Calculated properties

Task: estimate the r²SCAN result for a Ga atom (bonded to 5 O; to 4 O without the defect; 2.78 Å from the defect) at interstitial H (charge -1; as H on metal; nearest metals In at 1.8 Å, Ga at 2.1 Å, Ga at 2.6 Å, Ga at 2.8 Å and Ga at 2.8 Å) in amorphous InGaZnO4 generated with a cooling rate of 3 K/ps (remark: not checked against measurements; a learned potential made the glass; usually not the lowest form at this charge; includes a lasting rearrangement of the glass; without the cell's charged background, about 0.2 eV higher per unit of positive charge; with the core hole its sign may differ).
Answer: initial-state ΔBE(Ga 1s) vs. the Ga mean in the defect-free film -0.13 eV and defect-induced initial-state shift in the Ga 1s binding energy of the same atom -0.10 eV

Task: estimate the r²SCAN result for a Ga atom (with a share of the trapped electrons; neighbours O at 1.84, 1.90 and 1.90 Å; nearest metal Ga at 2.34 Å; 2.94 Å from the defect) at interstitial H (charge -1; as a hydroxyl; nearest metals Ga at 2.4 Å, Zn at 2.5 Å, Zn at 2.6 Å, Zn at 2.7 Å and Ga at 2.9 Å) in amorphous In-Ga-Zn oxide (In:Ga:Zn = 1:3:6) (remark: not checked against measurements; a learned potential made the glass; metals trap two of the electrons, and in HSE06 such forms are almost never as stable as charge +1; includes a lasting rearrangement of the glass; without the cell's charged background, about 0.2 eV higher per unit of positive charge; with the core hole its sign may differ).
Answer: initial-state ΔBE(Ga 1s) vs. the Ga mean in the defect-free film 0.03 eV and defect-induced initial-state shift in the Ga 1s binding energy of the same atom -0.34 eV

Task: estimate the r²SCAN result for a Ga atom (bonded to 5 O; 3.35 Å from the defect) at interstitial H (charge +1; as a hydroxyl; nearest metals Ga at 2.4 Å, Ga at 2.6 Å, Ga at 2.6 Å, Ga at 3.1 Å and Ga at 3.4 Å) in amorphous Ga2O3 (remark: not checked against measurements; a learned potential made the glass; includes a lasting rearrangement of the glass; without the cell's charged background, about 0.2 eV higher per unit of positive charge; with the core hole its sign may differ).
Answer: initial-state ΔBE(Ga 1s) vs. the Ga mean in the defect-free film -0.15 eV and defect-induced initial-state shift in the Ga 1s binding energy of the same atom 0.02 eV